Simulation summary

Calculations on an Al atom (in C2H5Al; bonded to C, and to 2 O of the surface) of the adsorbed product of the step O-H* + O-AlEt2* → (O)2AlEt* + C2H6 (earlier: AlEt3 monomer binds at O-H and loses Et as C2H6) on amorphous SiO2 with 4.1 OH per nm² (coverage 0.69 per nm²) with r2SCAN ΔSCF on r2SCAN+rVV10 geometries (remark: not checked against measurements; one small patch, and a learned potential made the glass; the surface is metastable, as it has a lower form; the product may have lower forms) yield a binding-energy shift of the Al 2p3/2 photoelectron peak relative to the Al site with 3 Al–C bonds in the gas-phase AlEt3 precursor of 1.66 eV, an initial-state part of the Al 2p3/2 shift (relative to Al bonded to 3 C in gaseous AlEt3) of 1.88 eV and a final-state (screening) part of the Al 2p3/2 shift (relative to Al bonded to 3 C in gaseous AlEt3) of -0.22 eV.

With r2SCAN with HSE06 band edges, we obtain for H_i in corundum-type Ga2O3 (μi = μi(pure element) for every species) (remark: not checked against measurements) a midgap formation energy of -0.21 eV and an equilibrium charge state for a mid-gap Fermi level of 1 e.

With r2SCAN meta-GGA, we obtain for the fluorine-on-oxygen substitutional defect in amorphous indium-gallium-zinc oxide (In:Ga:Zn molar ratio of 2:2:1) (charge -1, as a fluoride ion, with two electrons trapped near it, with F bonded to In at 2.10 Å, In at 2.24 Å) (remark: a learned potential made the glass; in a larger cell the conduction band may take its electrons) a highest local vibrational mode frequency of the defect (harmonic, frozen host) of 403 1/cm and a QTAIM charge of that F atom of -0.79 e.

With TASK, we obtain for V_O with added H near the a-HfO2/a-InGaZnO4 interface (depth in a-InGaZnO4 = 1.0 Å, relative to interface 1) (remark: one site in one model; shallow levels aren't counted; the passivant doesn't stay bonded at the defect; includes a wider rearrangement of the stack; its depth differs with its charge) an equilibrium trap charge state with EF at Ev of a-InGaZnO4 of 3 e and a q(EF = E_CBM), a-InGaZnO4 of 1 e.

Calculations on gaseous BH(NEtMe) (name: (ethylmethylamido)hydridoboron) with CCSD(T)//ωB97X-D3(BJ) (remark: not checked against measurements; the ion is at best metastable) yield an EA_ad of -0.02 eV and a VDE (anion) of 0.20 eV.

With r2SCAN+rVV10, we obtain for HNMe2 adsorbed on a free monolayer of WS2 (molecularly adsorbed at 0.72 per nm²) a deformation energy of the surface of 0.00 eV, an energy cost of distorting the adsorbate from its free geometry to its adsorbed geometry of 0.00 eV, an adsorbate-surface interaction energy relative to the deformed fragments of -0.38 eV and an Ec^nl contribution to E_ads of -0.24 eV.

With rev-vdW-DF2, we obtain for the reaction Cu(cod)* + O* → Cu(cyclo[CH2CH2CHCHCH2CHCHCH])* + OH* on Cu(111) (cod: 1,5-cyclooctadiene) a length of the breaking C-H bond in the transition state of 1.44 angstrom, a H–O distance in the transition state, forming bond of 1.19 angstrom, a TS imaginary mode frequency with a frozen slab (absolute value) of 1273 1/cm, a q_Bader(ads) at the TS of -0.50 e and a ZPE correction to Ea,fwd of -0.18 eV.

With DD-RSH-CAM, we obtain for Li_i in sinoite (Si2ON2) (remark: this charge state isn't settled) a shortest Li–O separation, defect charge -1 of 1.76 angstrom and a shortest Li–O separation, defect charge -3 of 1.78 angstrom.

Calculations on the reaction C5HF6O2* + H* → Hhfac at a full inhibitor layer of hexafluoroacetylacetone (enol) (bound by Hhfac + OH* → C5HO2F6* + H2O; 2.5 per nm²) on amorphous HfO2 with 6.7 OH/nm² (in-plane cell area 1.19 nm²) with transition-state theory on optB88-vdW//r2SCAN+rVV10 (remark: r2SCAN+rVV10 missed its lab check on layers' densities and losses; one patch of a glass that a learned potential made) yield a log10 of the net turnover frequency in s⁻¹ at 150 °C, neglecting competing reactions of -8.2, a log10 of the net turnover frequency in s⁻¹ at 250 °C, neglecting competing reactions of -3.0, a log10 of the net turnover frequency in s⁻¹ at 350 °C, neglecting competing reactions of 0.2 and a log10 of the net turnover frequency in s⁻¹ at 450 °C, neglecting competing reactions of 2.2.

Calculations on gaseous ZrI2 (name: zirconium diiodide) with B2GP-PLYP-D3(BJ)//ωB97X-D3(BJ) (remark: not checked against measurements) yield an adiabatic ionization potential of 6.93 eV.

Calculations on a B1-MgO/B1-BeO (110) superlattice (5 and 1 cation planes in turn, stress-free, space group Pm, pseudocubic axes a ≤ b) with PBEsol on r2SCAN+rVV10 geometries (remark: not checked against measurements) yield an average a-axis dynamical effective charge of magnesium of 1.97 e, a ⟨Z*bb⟩ of Mg of 1.97 e, a mean Z*cc(Mg) of 1.98 e, an average a-axis dynamical effective charge of beryllium of 1.84 e, a ⟨Z*bb⟩ of Be of 1.84 e and a mean Z*cc(Be) of 1.73 e.

Calculations on L12 ZrAl3 ((111) surface orientation, [10-1] transport direction, no grain boundaries, purely diffuse surface scattering) with r2SCAN + a Boltzmann size-effect model (remark: not checked against measurements; its bulk resistivity comes from a calculation that missed its lab check) yield a thin-film resistivity at 295 K and 5 nm thickness of 18.2 uOhm cm, a thin-film resistivity at 295 K and 10 nm thickness of 14.1 uOhm cm and a thin-film resistivity at 295 K and 20 nm thickness of 11.9 uOhm cm.